Na6ZnSn2 (C2/m), (010) slab, 5.4 Å thick film
functional: PBEsol
density of states within about 0.2 eV of the Fermi level: 0.184 states/eV per atom